Relaxed structures from a DFT study of Ni(CH2CHCH2)Cp adsorbed on Ni/Si-terminated NiSi(111) precovered with 7.8 Ni per nm²

They can include metastable forms and reference structures, such as a clean host or a free molecule. Learned potentials proposed many of the starting structures, and made any amorphous part.

A slab (C8H10Ni52Si48), relaxed in rev-vdW-DF2 with the first 51 atoms held:
118
Lattice="12.2077 0 0 -3.6401 9.4845 0 0 0 25" pbc="T T F"
Si 10.925 0.632 6
Si 5.643 3.794 6
Si 0.36 6.955 6
Ni 10.224 2.833 6.214
Ni 4.942 5.995 6.214
Ni -0.341 9.156 6.214
Si 5.426 0.475 6.349
Si 0.144 3.637 6.349
Si 7.069 6.798 6.349
Si 1.746 1.488 6.425
Si 8.671 4.65 6.425
Si 3.389 7.811 6.425
Ni 3.874 2.291 6.56
Ni -1.409 5.453 6.56
Ni 5.516 8.614 6.56
Si 8.455 1.331 6.774
Si 3.172 4.492 6.774
Si -2.11 7.654 6.774
Ni 6.365 2.25 7.511
Ni 1.083 5.412 7.511
Ni 8.008 8.573 7.511
Ni -0.119 1.743 7.78
Ni 6.806 4.905 7.78
Ni 1.523 8.066 7.78
Si 9.998 2.662 8.517
Si 4.716 5.824 8.517
Si -0.567 8.985 8.517
Ni 2.372 1.702 8.731
Ni 9.297 4.863 8.731
Ni 4.015 8.025 8.731
Si 6.102 0.357 8.942
Si 4.499 2.505 8.866
Si 0.82 3.518 8.942
Si -0.783 5.667 8.866
Si 7.745 6.68 8.942
Si 6.142 8.828 8.866
Ni 8.229 1.16 9.077
Ni 2.947 4.321 9.077
Ni -2.336 7.483 9.077
Si 0.603 0.2 9.291
Si 7.528 3.361 9.291
Si 2.246 6.522 9.291
Ni 10.721 1.119 10.028
Ni 5.438 4.28 10.028
Ni 0.156 7.441 10.028
Ni 4.236 0.612 10.296
Ni -1.046 3.773 10.296
Ni 5.879 6.934 10.296
Si 2.147 1.531 11.033
Si 9.072 4.692 11.033
Si 3.789 7.854 11.033
Ni 6.732 0.574 11.231
Ni 1.449 3.729 11.243
Ni 8.363 6.906 11.234
Si 8.867 1.387 11.441
Si 3.581 4.539 11.417
Si -0.066 5.538 11.434
Si -1.711 7.698 11.396
Si 6.85 8.715 11.421
Si 5.213 2.384 11.451
Ni 0.408 0.047 11.612
Ni 7.332 3.211 11.64
Ni 2.046 6.358 11.619
Si -0.36 2.233 11.798
Si 6.583 5.404 11.791
Si 1.301 8.556 11.791
Ni 9.759 3.148 12.611
Ni 4.489 6.318 12.599
Ni -0.807 9.474 12.613
Ni -1.934 5.706 12.712
Ni 4.999 8.9 12.723
Ni 3.34 2.566 12.757
Si 6.417 0.325 13.514
Si 8.123 6.648 13.531
Si 1.196 3.485 13.55
Ni 5.775 2.534 13.722
Ni 0.513 5.695 13.702
Ni 7.439 8.845 13.662
Si -1.06 7.469 13.848
Si 4.326 4.283 13.9
Si 9.595 1.042 14.031
Ni -0.521 1.951 14.011
Ni 6.423 5.131 14.008
Si 2.579 6.492 14.041
Ni 1.106 8.261 14.01
Si 0.945 0.195 14.06
Si 7.859 3.378 14.124
Si 5.818 7.41 14.434
Si 4.138 1.068 14.454
Si -1.091 4.219 14.46
Ni 3.738 8.289 14.798
Ni 2.05 1.957 14.925
Ni 9.042 5.173 14.9
Ni 7.661 1.307 15.083
Ni 2.471 4.424 15.214
Ni 9.228 7.691 15.198
Ni 9.639 2.801 15.355
Ni 4.335 5.971 15.395
Ni -0.88 9.032 15.454
Ni -0.96 6.181 15.689
C 1.91 3.201 16.852
H 1.85 2.103 16.978
H 4.056 3.174 17.006
C 3.171 3.82 17.032
H 0.983 3.727 17.109
C 3.399 5.239 17.107
C 9.022 7.031 17.231
C -2.89 8.416 17.206
H 8.592 9.228 17.249
H 8.028 6.598 17.342
C -1.445 8.591 17.368
H 4.391 5.535 17.501
H 2.585 5.88 17.461
C -1.933 6.302 17.478
C -0.881 7.264 17.564
H -1.008 9.477 17.841
H -1.897 5.291 17.883
H 0.12 7.086 17.956

A slab (C8H10Ni52Si48), relaxed in rev-vdW-DF2 with the first 51 atoms held:
118
Lattice="12.2077 0 0 -3.6401 9.4845 0 0 0 25" pbc="T T F"
Si 10.925 0.632 6
Si 5.643 3.794 6
Si 0.36 6.955 6
Ni 10.224 2.833 6.214
Ni 4.942 5.995 6.214
Ni -0.341 9.156 6.214
Si 5.426 0.475 6.349
Si 0.144 3.637 6.349
Si 7.069 6.798 6.349
Si 1.746 1.488 6.425
Si 8.671 4.65 6.425
Si 3.389 7.811 6.425
Ni 3.874 2.291 6.56
Ni -1.409 5.453 6.56
Ni 5.516 8.614 6.56
Si 8.455 1.331 6.774
Si 3.172 4.492 6.774
Si -2.11 7.654 6.774
Ni 6.365 2.25 7.511
Ni 1.083 5.412 7.511
Ni 8.008 8.573 7.511
Ni -0.119 1.743 7.78
Ni 6.806 4.905 7.78
Ni 1.523 8.066 7.78
Si 9.998 2.662 8.517
Si 4.716 5.824 8.517
Si -0.567 8.985 8.517
Ni 2.372 1.702 8.731
Ni 9.297 4.863 8.731
Ni 4.015 8.025 8.731
Si 6.102 0.357 8.942
Si 4.499 2.505 8.866
Si 0.82 3.518 8.942
Si -0.783 5.667 8.866
Si 7.745 6.68 8.942
Si 6.142 8.828 8.866
Ni 8.229 1.16 9.077
Ni 2.947 4.321 9.077
Ni -2.336 7.483 9.077
Si 0.603 0.2 9.291
Si 7.528 3.361 9.291
Si 2.246 6.522 9.291
Ni 10.721 1.119 10.028
Ni 5.438 4.28 10.028
Ni 0.156 7.441 10.028
Ni 4.236 0.612 10.296
Ni -1.046 3.773 10.296
Ni 5.879 6.934 10.296
Si 2.147 1.531 11.033
Si 9.072 4.692 11.033
Si 3.789 7.854 11.033
Ni 6.725 0.575 11.238
Ni 1.457 3.734 11.231
Ni 8.365 6.901 11.264
Si 8.868 1.364 11.444
Si 5.202 2.39 11.411
Si -0.067 5.548 11.41
Si -1.7 7.694 11.439
Si 6.842 8.717 11.41
Si 3.599 4.533 11.458
Ni 0.414 0.041 11.621
Ni 7.337 3.19 11.611
Ni 2.056 6.353 11.61
Si -0.344 2.228 11.779
Si 6.565 5.393 11.81
Si 1.276 8.547 11.784
Ni 9.75 3.138 12.596
Ni 4.469 6.315 12.622
Ni -0.805 9.458 12.59
Ni 3.367 2.583 12.745
Ni -1.935 5.716 12.722
Ni 4.982 8.911 12.752
Si 6.423 0.259 13.502
Si 1.196 3.431 13.51
Si 8.153 6.57 13.564
Ni 7.481 8.787 13.625
Ni 5.793 2.475 13.652
Ni 0.492 5.659 13.667
Ni -0.502 1.871 13.976
Si 7.865 3.317 14.039
Ni 6.391 5.058 14.035
Si 2.578 6.455 14.034
Si -1.021 7.359 14.039
Ni 1.102 8.213 13.982
Si 0.957 0.112 14.133
Si 9.635 0.962 14.119
Si -1.079 4.149 14.248
Si 4.336 4.144 14.181
Si 5.822 7.366 14.266
Si 4.168 1.023 14.399
Ni 2.12 1.931 14.84
Ni 3.718 8.248 14.834
Ni 9.092 5.108 14.94
Ni 7.661 1.283 15.036
Ni 2.369 4.471 15.079
Ni 9.692 2.819 15.327
Ni 9.252 7.592 15.269
Ni -0.901 9.1 15.377
Ni 4.46 6.023 15.481
Ni 7.076 6.594 16.023
H 3.472 8.453 16.58
H 5.914 8.805 16.742
H -1.339 5.841 16.818
C 3.649 7.338 16.79
C 9.327 4.199 16.915
C 9.813 5.572 16.856
H 10.046 3.355 17.109
H 2.738 6.878 17.183
C 6.08 7.84 17.243
C 8.783 6.435 17.402
C 4.893 7.038 17.411
C 8.042 4.236 17.57
H 7.423 3.364 17.776
H 9.006 7.41 17.845
C 7.718 5.552 17.873
H 6.73 7.933 18.121
H 4.9 6.248 18.17
H 6.907 5.837 18.536

A slab (C8H10Ni52Si48), relaxed in rev-vdW-DF2 with the first 51 atoms held:
118
Lattice="12.2077 0 0 -3.6401 9.4845 0 0 0 25" pbc="T T F"
Si 10.925 0.632 6
Si 5.643 3.794 6
Si 0.36 6.955 6
Ni 10.224 2.833 6.214
Ni 4.942 5.995 6.214
Ni -0.341 9.156 6.214
Si 5.426 0.475 6.349
Si 0.144 3.637 6.349
Si 7.069 6.798 6.349
Si 1.746 1.488 6.425
Si 8.671 4.65 6.425
Si 3.389 7.811 6.425
Ni 3.874 2.291 6.56
Ni -1.409 5.453 6.56
Ni 5.516 8.614 6.56
Si 8.455 1.331 6.774
Si 3.172 4.492 6.774
Si -2.11 7.654 6.774
Ni 6.365 2.25 7.511
Ni 1.083 5.412 7.511
Ni 8.008 8.573 7.511
Ni -0.119 1.743 7.78
Ni 6.806 4.905 7.78
Ni 1.523 8.066 7.78
Si 9.998 2.662 8.517
Si 4.716 5.824 8.517
Si -0.567 8.985 8.517
Ni 2.372 1.702 8.731
Ni 9.297 4.863 8.731
Ni 4.015 8.025 8.731
Si 6.102 0.357 8.942
Si 4.499 2.505 8.866
Si 0.82 3.518 8.942
Si -0.783 5.667 8.866
Si 7.745 6.68 8.942
Si 6.142 8.828 8.866
Ni 8.229 1.16 9.077
Ni 2.947 4.321 9.077
Ni -2.336 7.483 9.077
Si 0.603 0.2 9.291
Si 7.528 3.361 9.291
Si 2.246 6.522 9.291
Ni 10.721 1.119 10.028
Ni 5.438 4.28 10.028
Ni 0.156 7.441 10.028
Ni 4.236 0.612 10.296
Ni -1.046 3.773 10.296
Ni 5.879 6.934 10.296
Si 2.147 1.531 11.033
Si 9.072 4.692 11.033
Si 3.789 7.854 11.033
Ni 1.467 3.738 11.219
Ni 6.723 0.574 11.253
Ni 8.368 6.903 11.259
Si 5.196 2.389 11.445
Si -0.061 5.544 11.416
Si 6.809 8.717 11.375
Si 8.859 1.378 11.454
Si 3.602 4.52 11.458
Si -1.688 7.689 11.456
Ni 0.402 0.024 11.573
Ni 7.336 3.204 11.625
Ni 2.06 6.349 11.608
Si -0.335 2.235 11.76
Si 6.586 5.394 11.801
Si 1.287 8.55 11.798
Ni 9.766 3.146 12.59
Ni 4.49 6.298 12.588
Ni -0.822 9.481 12.612
Ni -1.921 5.716 12.709
Ni 3.326 2.591 12.803
Ni 4.951 8.896 12.777
Si 1.194 3.467 13.503
Ni 7.43 8.767 13.549
Si 6.447 0.255 13.55
Si 8.159 6.603 13.57
Ni 5.843 2.483 13.681
Ni 0.507 5.686 13.671
Si 0.895 0.214 13.928
Ni -0.512 2.031 13.952
Ni 6.436 5.086 14.021
Si 2.588 6.548 13.999
Ni 1.052 8.241 13.992
Si 9.587 1.027 14.062
Si 4.37 4.172 14.13
Si 7.914 3.327 14.152
Si -1.073 7.247 14.173
Si 5.832 7.374 14.332
Si 4.156 1.08 14.362
Si -1.099 4.259 14.414
Ni 9.081 5.138 14.902
Ni 2.002 1.937 14.976
Ni 2.39 4.515 15.028
Ni 3.713 8.316 15.019
Ni 7.645 1.278 15.199
Ni 9.164 7.843 15.272
Ni -0.933 9.147 15.286
Ni 9.75 2.779 15.381
Ni 4.377 6.061 15.357
Ni 11.311 0.42 15.64
C 7.599 0.26 16.983
C 1.512 1.396 17.025
C 3.915 7.206 17.027
H 2.169 8.517 17.008
C 3.265 8.495 16.971
C 2.083 0.062 17.131
H 7.006 1.136 17.309
C 0.08 1.265 17.264
H 2.073 2.29 17.326
C -2.641 8.592 17.288
H 8.63 0.252 17.351
H 3.264 6.392 17.38
H 4.918 7.207 17.473
H -0.547 9.368 17.524
C 8.343 9.357 17.456
H -0.548 2.107 17.559
H -2.488 7.589 17.697
H 7.438 8.954 17.918

A slab (C8H10Ni52Si48), relaxed in rev-vdW-DF2 with the first 51 atoms held:
118
Lattice="12.2077 0 0 -3.6401 9.4845 0 0 0 25" pbc="T T F"
Si 10.925 0.632 6
Si 5.643 3.794 6
Si 0.36 6.955 6
Ni 10.224 2.833 6.214
Ni 4.942 5.995 6.214
Ni -0.341 9.156 6.214
Si 5.426 0.475 6.349
Si 0.144 3.637 6.349
Si 7.069 6.798 6.349
Si 1.746 1.488 6.425
Si 8.671 4.65 6.425
Si 3.389 7.811 6.425
Ni 3.874 2.291 6.56
Ni -1.409 5.453 6.56
Ni 5.516 8.614 6.56
Si 8.455 1.331 6.774
Si 3.172 4.492 6.774
Si -2.11 7.654 6.774
Ni 6.365 2.25 7.511
Ni 1.083 5.412 7.511
Ni 8.008 8.573 7.511
Ni -0.119 1.743 7.78
Ni 6.806 4.905 7.78
Ni 1.523 8.066 7.78
Si 9.998 2.662 8.517
Si 4.716 5.824 8.517
Si -0.567 8.985 8.517
Ni 2.372 1.702 8.731
Ni 9.297 4.863 8.731
Ni 4.015 8.025 8.731
Si 6.102 0.357 8.942
Si 4.499 2.505 8.866
Si 0.82 3.518 8.942
Si -0.783 5.667 8.866
Si 7.745 6.68 8.942
Si 6.142 8.828 8.866
Ni 8.229 1.16 9.077
Ni 2.947 4.321 9.077
Ni -2.336 7.483 9.077
Si 0.603 0.2 9.291
Si 7.528 3.361 9.291
Si 2.246 6.522 9.291
Ni 10.721 1.119 10.028
Ni 5.438 4.28 10.028
Ni 0.156 7.441 10.028
Ni 4.236 0.612 10.296
Ni -1.046 3.773 10.296
Ni 5.879 6.934 10.296
Si 2.147 1.531 11.033
Si 9.072 4.692 11.033
Si 3.789 7.854 11.033
Ni 1.455 3.737 11.228
Ni 8.365 6.894 11.228
Ni 6.719 0.581 11.261
Si 8.854 1.38 11.409
Si 5.2 2.389 11.429
Si 3.587 4.533 11.44
Si -0.063 5.548 11.422
Si -1.71 7.702 11.402
Si 6.848 8.701 11.447
Ni 0.393 0.045 11.611
Ni 7.33 3.203 11.616
Ni 2.054 6.362 11.628
Si -0.344 2.241 11.784
Si 6.564 5.396 11.799
Si 1.309 8.561 11.805
Ni 9.761 3.145 12.639
Ni 4.471 6.3 12.592
Ni -0.795 9.467 12.592
Ni -1.931 5.736 12.701
Ni 4.989 8.878 12.742
Ni 3.346 2.574 12.756
Si 1.166 3.478 13.512
Si 8.09 6.643 13.52
Si 6.451 0.313 13.582
Ni 5.785 2.505 13.676
Ni 0.499 5.695 13.687
Ni 7.421 8.833 13.732
Si 0.956 0.131 13.945
Si 9.598 1.083 13.875
Si -1.008 7.409 13.934
Ni -0.488 1.915 14.008
Ni 6.39 5.117 14.013
Ni 1.099 8.271 14.022
Si 7.826 3.365 14.064
Si 4.311 4.21 14.051
Si 2.569 6.516 14.103
Si 4.15 1.08 14.44
Si -1.1 4.249 14.371
Si 5.784 7.373 14.425
Ni 2.045 1.928 14.83
Ni 9.038 5.123 14.783
Ni 3.742 8.273 14.867
Ni 7.765 1.332 15.122
Ni 2.378 4.471 15.091
Ni -2.934 7.651 15.186
Ni 9.693 2.795 15.316
Ni 4.342 5.967 15.393
Ni -0.946 9.124 15.414
Ni 0.176 0.622 16.118
H -1.559 6.209 16.922
H 9.326 0.589 16.956
C 9.11 1.665 16.985
C -2.066 7.17 17.025
C 10.219 2.546 17.2
H 0.111 2.963 17.206
C -0.571 2.102 17.299
H 7.991 6.59 17.29
C 8.753 7.368 17.257
C -1.368 8.434 17.276
H 8.151 1.947 17.445
H -0.329 8.464 17.626
H 9.992 3.52 17.66
C 8.556 8.726 17.704
C -2.375 9.377 17.744
H 7.645 9.065 18.195
H 1.519 0.787 18.31
H -0.413 1.646 18.293

A slab (C8H10Ni52Si48), relaxed in rev-vdW-DF2 with the first 51 atoms held:
118
Lattice="12.2077 0 0 -3.6401 9.4845 0 0 0 25" pbc="T T F"
Si 10.925 0.632 6
Si 5.643 3.794 6
Si 0.36 6.955 6
Ni 10.224 2.833 6.214
Ni 4.942 5.995 6.214
Ni -0.341 9.156 6.214
Si 5.426 0.475 6.349
Si 0.144 3.637 6.349
Si 7.069 6.798 6.349
Si 1.746 1.488 6.425
Si 8.671 4.65 6.425
Si 3.389 7.811 6.425
Ni 3.874 2.291 6.56
Ni -1.409 5.453 6.56
Ni 5.516 8.614 6.56
Si 8.455 1.331 6.774
Si 3.172 4.492 6.774
Si -2.11 7.654 6.774
Ni 6.365 2.25 7.511
Ni 1.083 5.412 7.511
Ni 8.008 8.573 7.511
Ni -0.119 1.743 7.78
Ni 6.806 4.905 7.78
Ni 1.523 8.066 7.78
Si 9.998 2.662 8.517
Si 4.716 5.824 8.517
Si -0.567 8.985 8.517
Ni 2.372 1.702 8.731
Ni 9.297 4.863 8.731
Ni 4.015 8.025 8.731
Si 6.102 0.357 8.942
Si 4.499 2.505 8.866
Si 0.82 3.518 8.942
Si -0.783 5.667 8.866
Si 7.745 6.68 8.942
Si 6.142 8.828 8.866
Ni 8.229 1.16 9.077
Ni 2.947 4.321 9.077
Ni -2.336 7.483 9.077
Si 0.603 0.2 9.291
Si 7.528 3.361 9.291
Si 2.246 6.522 9.291
Ni 10.721 1.119 10.028
Ni 5.438 4.28 10.028
Ni 0.156 7.441 10.028
Ni 4.236 0.612 10.296
Ni -1.046 3.773 10.296
Ni 5.879 6.934 10.296
Si 2.147 1.531 11.033
Si 9.072 4.692 11.033
Si 3.789 7.854 11.033
Ni 6.723 0.578 11.235
Ni 1.453 3.734 11.212
Ni 8.353 6.89 11.296
Si 8.862 1.375 11.418
Si 5.209 2.399 11.408
Si -0.091 5.542 11.428
Si -1.713 7.687 11.432
Si 6.85 8.71 11.429
Si 3.593 4.517 11.458
Ni 0.41 0.041 11.632
Ni 7.337 3.203 11.625
Ni 2.04 6.343 11.605
Si -0.335 2.233 11.778
Si 6.544 5.396 11.846
Si 1.293 8.545 11.772
Ni 9.779 3.132 12.559
Ni 4.438 6.316 12.583
Ni -0.782 9.459 12.571
Ni 3.38 2.571 12.727
Ni 4.977 8.911 12.738
Ni -1.966 5.707 12.783
Si 6.453 0.252 13.507
Si 1.192 3.454 13.479
Ni 5.84 2.461 13.649
Si 8.16 6.54 13.622
Ni 0.469 5.668 13.677
Ni 7.514 8.75 13.683
Si 9.688 1.028 13.937
Ni -0.457 1.908 13.989
Si 2.555 6.437 14.022
Si -0.986 7.421 13.954
Ni 1.132 8.22 13.969
Si 0.995 0.172 14.103
Si 7.886 3.329 14.08
Ni 6.35 5.03 14.067
Si 5.714 7.338 14.214
Si -1.107 4.186 14.331
Si 4.213 1.035 14.397
Si 4.32 3.928 14.409
Ni 2.164 1.978 14.832
Ni 3.702 8.245 14.896
Ni 7.773 1.204 15.036
Ni 2.299 4.458 15.094
Ni 9.039 5.138 15.131
Ni 9.683 2.774 15.255
Ni -2.82 7.685 15.258
Ni 4.347 5.94 15.366
Ni -0.848 9.14 15.361
Ni 7.109 7.028 15.871
C 4.568 8.609 16.704
H 6.587 9.386 16.672
C 3.725 7.454 16.784
C 6.047 8.446 16.86
H -1.177 4.976 16.997
C -2.118 5.522 16.957
H 7.792 0.085 17.076
H 4.228 6.508 17.149
C -2.206 6.974 17.067
H 2.694 7.537 17.137
C 8.804 4.963 17.224
C 8.632 7.28 17.447
H -1.354 7.572 17.406
H 8.607 3.92 17.474
C 7.89 6.05 17.538
H 6.242 8.117 17.898
H 8.351 8.223 17.91
H 6.969 5.903 18.102

A slab (C8H10Ni52Si48), relaxed in rev-vdW-DF2 with the first 51 atoms held:
118
Lattice="12.2077 0 0 -3.6401 9.4845 0 0 0 25" pbc="T T F"
Si 10.925 0.632 6
Si 5.643 3.794 6
Si 0.36 6.955 6
Ni 10.224 2.833 6.214
Ni 4.942 5.995 6.214
Ni -0.341 9.156 6.214
Si 5.426 0.475 6.349
Si 0.144 3.637 6.349
Si 7.069 6.798 6.349
Si 1.746 1.488 6.425
Si 8.671 4.65 6.425
Si 3.389 7.811 6.425
Ni 3.874 2.291 6.56
Ni -1.409 5.453 6.56
Ni 5.516 8.614 6.56
Si 8.455 1.331 6.774
Si 3.172 4.492 6.774
Si -2.11 7.654 6.774
Ni 6.365 2.25 7.511
Ni 1.083 5.412 7.511
Ni 8.008 8.573 7.511
Ni -0.119 1.743 7.78
Ni 6.806 4.905 7.78
Ni 1.523 8.066 7.78
Si 9.998 2.662 8.517
Si 4.716 5.824 8.517
Si -0.567 8.985 8.517
Ni 2.372 1.702 8.731
Ni 9.297 4.863 8.731
Ni 4.015 8.025 8.731
Si 6.102 0.357 8.942
Si 4.499 2.505 8.866
Si 0.82 3.518 8.942
Si -0.783 5.667 8.866
Si 7.745 6.68 8.942
Si 6.142 8.828 8.866
Ni 8.229 1.16 9.077
Ni 2.947 4.321 9.077
Ni -2.336 7.483 9.077
Si 0.603 0.2 9.291
Si 7.528 3.361 9.291
Si 2.246 6.522 9.291
Ni 10.721 1.119 10.028
Ni 5.438 4.28 10.028
Ni 0.156 7.441 10.028
Ni 4.236 0.612 10.296
Ni -1.046 3.773 10.296
Ni 5.879 6.934 10.296
Si 2.147 1.531 11.033
Si 9.072 4.692 11.033
Si 3.789 7.854 11.033
Ni 6.718 0.583 11.25
Ni 1.454 3.738 11.22
Ni 8.364 6.891 11.229
Si 8.857 1.38 11.414
Si 5.196 2.393 11.427
Si 3.585 4.545 11.431
Si -0.07 5.544 11.433
Si -1.705 7.694 11.418
Si 6.846 8.702 11.443
Ni 0.399 0.033 11.602
Ni 7.331 3.207 11.609
Ni 2.049 6.365 11.629
Si -0.349 2.235 11.79
Si 6.566 5.401 11.807
Si 1.302 8.563 11.797
Ni 9.757 3.147 12.627
Ni 4.474 6.305 12.597
Ni -0.824 9.473 12.627
Ni 3.332 2.603 12.748
Ni -1.942 5.728 12.723
Ni 4.987 8.887 12.737
Si 1.131 3.498 13.497
Si 8.106 6.658 13.535
Si 6.44 0.327 13.556
Ni 5.79 2.537 13.668
Ni 0.481 5.706 13.7
Ni 7.403 8.851 13.722
Si 9.562 1.094 13.921
Si 0.911 0.176 13.958
Ni -0.539 1.974 14.02
Si 7.869 3.375 14.041
Ni 6.404 5.127 14.026
Si -1.038 7.405 13.959
Ni 1.087 8.283 14.002
Si 4.318 4.226 14.061
Si 2.558 6.537 14.099
Si 4.148 1.116 14.377
Si 5.782 7.381 14.419
Si -1.117 4.262 14.459
Ni 2.017 1.959 14.818
Ni 9.023 5.131 14.834
Ni 3.74 8.305 14.862
Ni 7.691 1.364 15.124
Ni 2.368 4.48 15.068
Ni 9.234 7.676 15.221
Ni 9.703 2.755 15.435
Ni 4.328 5.991 15.386
Ni -0.925 9.188 15.362
Ni -0.051 0.582 16.061
C 8.438 2.188 16.934
H 6.238 9.412 16.931
H 7.809 1.24 16.963
C -2.128 7.276 17.067
H 0.125 7.502 17.063
C -0.849 7.992 17.063
H -2.205 6.19 17.171
C 10.488 0.759 17.32
H 7.889 3.064 17.292
C 9.783 2.009 17.394
C -3.147 8.207 17.448
C -1.103 9.351 17.411
C 1.101 0.025 17.653
H 3.284 0.579 17.758
H 8.065 7.916 17.778
H 10.218 2.801 18.014
H 11.006 0.517 18.255
H 0.756 0.759 18.383

A slab (C8H10Ni52Si48), relaxed in rev-vdW-DF2 with the first 51 atoms held:
118
Lattice="12.2077 0 0 -3.6401 9.4845 0 0 0 25" pbc="T T F"
Si 10.925 0.632 6
Si 5.643 3.794 6
Si 0.36 6.955 6
Ni 10.224 2.833 6.214
Ni 4.942 5.995 6.214
Ni -0.341 9.156 6.214
Si 5.426 0.475 6.349
Si 0.144 3.637 6.349
Si 7.069 6.798 6.349
Si 1.746 1.488 6.425
Si 8.671 4.65 6.425
Si 3.389 7.811 6.425
Ni 3.874 2.291 6.56
Ni -1.409 5.453 6.56
Ni 5.516 8.614 6.56
Si 8.455 1.331 6.774
Si 3.172 4.492 6.774
Si -2.11 7.654 6.774
Ni 6.365 2.25 7.511
Ni 1.083 5.412 7.511
Ni 8.008 8.573 7.511
Ni -0.119 1.743 7.78
Ni 6.806 4.905 7.78
Ni 1.523 8.066 7.78
Si 9.998 2.662 8.517
Si 4.716 5.824 8.517
Si -0.567 8.985 8.517
Ni 2.372 1.702 8.731
Ni 9.297 4.863 8.731
Ni 4.015 8.025 8.731
Si 6.102 0.357 8.942
Si 4.499 2.505 8.866
Si 0.82 3.518 8.942
Si -0.783 5.667 8.866
Si 7.745 6.68 8.942
Si 6.142 8.828 8.866
Ni 8.229 1.16 9.077
Ni 2.947 4.321 9.077
Ni -2.336 7.483 9.077
Si 0.603 0.2 9.291
Si 7.528 3.361 9.291
Si 2.246 6.522 9.291
Ni 10.721 1.119 10.028
Ni 5.438 4.28 10.028
Ni 0.156 7.441 10.028
Ni 4.236 0.612 10.296
Ni -1.046 3.773 10.296
Ni 5.879 6.934 10.296
Si 2.147 1.531 11.033
Si 9.072 4.692 11.033
Si 3.789 7.854 11.033
Ni 1.446 3.737 11.22
Ni 6.725 0.577 11.257
Ni 8.364 6.9 11.277
Si 8.862 1.379 11.415
Si 5.221 2.396 11.404
Si -0.087 5.548 11.44
Si -1.702 7.683 11.449
Si 6.851 8.718 11.409
Si 3.588 4.5 11.45
Ni 0.42 0.037 11.622
Ni 7.341 3.209 11.644
Ni 2.049 6.341 11.615
Si -0.329 2.227 11.769
Si 6.568 5.403 11.811
Si 1.287 8.544 11.782
Ni 9.774 3.126 12.572
Ni 4.45 6.293 12.582
Ni -0.789 9.451 12.58
Ni 3.39 2.542 12.716
Ni 4.975 8.93 12.724
Ni -1.971 5.711 12.791
Si 6.473 0.216 13.545
Si 1.215 3.44 13.496
Ni 5.847 2.408 13.647
Si 8.14 6.562 13.59
Ni 7.481 8.785 13.631
Ni 0.496 5.655 13.694
Si 9.68 1.048 13.98
Ni -0.456 1.888 13.975
Ni 6.375 4.979 13.997
Si 2.594 6.43 14.041
Si -0.995 7.367 14.042
Ni 1.127 8.186 13.974
Si 0.979 0.122 14.115
Si 7.891 3.252 14.107
Si 5.749 7.35 14.15
Si 4.334 3.935 14.308
Si -1.09 4.157 14.25
Si 4.203 0.988 14.395
Ni 2.163 1.942 14.816
Ni 3.741 8.206 14.911
Ni 7.8 1.166 15.11
Ni 2.353 4.449 15.101
Ni 8.955 5.097 15.062
Ni -2.903 7.63 15.277
Ni 9.736 2.84 15.35
Ni 4.463 5.896 15.375
Ni -0.88 9.108 15.381
Ni 7.073 6.857 15.81
C 4.633 8.847 16.767
C 9.828 4.327 16.864
C 3.653 7.804 16.935
H 8.064 0.428 17.007
H -1.372 4.73 17.013
C 8.737 5.229 17.121
H 2.583 7.961 17.085
C 5.945 8.271 17.118
C 8.863 6.667 17.169
H -2.293 7.032 17.168
H 9.694 3.309 17.301
C 4.339 6.574 17.294
H 6.801 8.893 17.381
H 7.796 4.778 17.456
C 5.743 6.905 17.48
H 3.851 5.763 17.839
H 8.275 7.207 17.916
H 6.383 6.308 18.129
